At the r²SCAN on r²SCAN+rVV10 geometries level, a surface Zr atom (bonded to 6 O, and to N of the adsorbate; 1.3 Å below the adsorbate-free surface's top heavy atom) beside the adsorbed product of the step O-H* + O-Hf(NEtMe)3* → (O)2Hf(NEtMe)2* + HNEtMe (earlier: Hf(NEtMe)4 binds at O-H and loses NEtMe as HNEtMe) on hydroxylated (-111) surface of monoclinic ZrO2 with 4.5 bridging OH groups per nm² (areal coverage of 0.75 per square nanometer) (remark: the product may have lower forms) shows a ground-state Bader charge of Zr of 2.62 e and a q_Bader(Zr) with the core hole (hole charge included) of 2.64 e.